DFT results

According to DD-r²SCAN, Rh substituting for Zr (Rh_Zr) in monoclinic ZrO2 in P2_1/c, monoclinic (overall spin moment 1 μB when the defect charge is 0, 0 μB when it is -1) (remark: the host also self-traps holes; such values missed their lab check) has an emission FWHM at 0 K for hole capture in charge state -1 of 0.50 eV.
According to HSE, Ru in an interstitial position (Ru_i) in monoclinic HfO2 (overall spin moment 1 μB when the defect charge is +3, 2 μB when it is +2) (remark: a lower electronic state was found; the spin is unsure; such values missed their lab check) has a full width at half maximum of the emission band at 0 K for electron capture at charge +3 of 0.66 eV.
At the HSE level, interstitial Fe in diamond cubic Si in Fd-3m (net spin 3 μB at charge +1 and 2 μB at charge 0) (remark: this level is far from its measurements; such values missed their lab check) shows a full width at half maximum of the emission band at 0 K for electron capture at charge +1 of 0.12 eV and an emission FWHM at 0 K for hole capture in charge state 0 of 0.13 eV.
At the DD-r²SCAN level, Co substituting for Si (Co_Si) in 4H-SiC (at the h site of Si, total magnetic moment 3 μ_B for q = 0 and 4 μ_B for q = -1, metastable configuration for q = 0) (remark: the spin is unsure; such values missed their lab check) shows a full width at half maximum of the emission band at 0 K for electron capture at charge 0 of 0.36 eV and an emission FWHM at 0 K for hole capture in charge state -1 of 0.32 eV.
According to r²SCAN, Cr substituting for Ga (Cr_Ga) in monoclinic Ga2O3 (6-fold O-coordinated Ga site, mean distance 2.00 Å, total magnetic moment 2 μB for q = +1 and 3 μB for q = 0) (remark: such values missed their lab check) has a full width at half maximum of the emission band at 0 K for electron capture at charge +1 of 0.56 eV.
At the HISS level, the vacancy–Y complex (V_Al–Y_Al) in wurtzite AlN (total spin moment of 1 μB in the -2 charge state and 0 μB in the -3 charge state, with a metastable structure in the -2 charge state) (remark: such values missed their lab check) shows a full width at half maximum of the emission band at 0 K for electron capture at charge -2 of 0.54 eV and an emission FWHM at 0 K for hole capture in charge state -3 of 0.51 eV.
According to DD-r²SCAN, P substituting for O (P_O) in α-Al2O3 in R-3c, rhombohedral (total spin moment of 1 μB in the +2 charge state and 0 μB in the +1 charge state, with a metastable structure in the +1 charge state) (remark: one charge is never the lowest (negative U); such values missed their lab check) has a full width at half maximum of the emission band at 0 K for electron capture at charge +2 of 0.75 eV and an emission FWHM at 0 K for hole capture in charge state +1 of 0.67 eV.
According to DD-r²SCAN, Si on the N site (Si_N) in beta-Si3N4 (at the N site with 3 Si neighbors (average distance 1.74 Å), spin moment 1 μB in the 0 charge state and 0 μB in the -1 charge state, with the 0 charge state in a metastable structure) (remark: one charge is never the lowest (negative U); such values missed their lab check) has a full width at half maximum of the emission band at 0 K for electron capture at charge 0 of 0.52 eV and an emission FWHM at 0 K for hole capture in charge state -1 of 0.50 eV.
At the r²SCAN level, C substituting for Si (C_Si) in alpha-quartz SiO2 (overall spin moment 1 μB when the defect charge is -1, 0 μB when it is -2) (remark: it has rearranged away from the named sites; one charge is never the lowest (negative U); the same atoms are lower as another defect; a lower electronic state was found; such values missed their lab check) shows an emission FWHM at 0 K for hole capture in charge state -2 of 0.69 eV.
According to HSE, O substituting for N (O_N) in zinc blende BN (overall spin moment 1 μB when the defect charge is 0, 0 μB when it is -1) (remark: one charge is never the lowest (negative U); such values missed their lab check) has an emission FWHM at 0 K for hole capture in charge state -1 of 0.83 eV.
At the HSE level, Cu substituting for Ga (Cu_Ga) in wurtzite GaN (overall spin moment 3 μB when the defect charge is +1, 2 μB when it is 0) (remark: such values missed their lab check) shows a full width at half maximum of the emission band at 0 K for electron capture at charge +1 of 0.34 eV.
At the HISS level, Pt substituting for Si (Pt_Si) in zinc blende Si0.5Ge0.5 in F-43m, cubic (alloy with ordered site occupancy, spin-only moment 1 μ_B at charge state +1, 2 μ_B at charge state 0) (remark: the same atoms are lower as another defect; the spin is unsure; such values missed their lab check) shows a full width at half maximum of the emission band at 0 K for electron capture at charge +1 of 0.09 eV and an emission FWHM at 0 K for hole capture in charge state 0 of 0.10 eV.